Calculated properties

Task: estimate the r2SCAN+SOC result for tetragonal HfZr3Cu2 (space group No. 99).
Answer: near-Fermi-level density of states (DOS, window half-width ≈ 0.2 eV) 0.531 states/eV per atom

Task: estimate the optB88-vdW result for monoclinic BiSbTe2I2 (space group No. 6).
Answer: mean atomic volume 39.1 Å3/atom

Task: estimate the PBEsol result for Nb8Ni3Ru (space group C2/m) (-3% biaxial strain in the (001) plane, other dimensions held) (remark: without LO-TO splitting).
Answer: highest-frequency Γ mode without LO–TO splitting 289 cm^-1

Task: estimate the LDA result for rock-salt indium nitride (space group No. 225) (+0.5% strain applied along the [111] axis).
Answer: strain energy per atom 0.233 meV/atom and axial stress under uniaxial loading (tensile positive) 1.501 GPa

Task: estimate the optB88-vdW result for orthorhombic Rb2PdF2Cl2 (space group No. 25) (remark: doubtful).
Answer: harmonic average of the effective mass of holes over crystal directions 2.224 m₀

Task: estimate the r2SCAN+rVV10 result for MnCd3Se4 (space group P-42m) (remark: doubtful: it includes the strain energy of another functional's geometry).
Answer: ΔH_f -0.77 eV per atom

Task: estimate the PBEsol result for trigonal Sc6Sn2O (space group No. 164).
Answer: incompressibility 88 GPa

Q: What does PET-MAD-S 1.6 (machine-learned potential) give for SrMgAg2In2 (space group P-3m1)?
A: The mean atomic volume is 24.6 Å3/atom.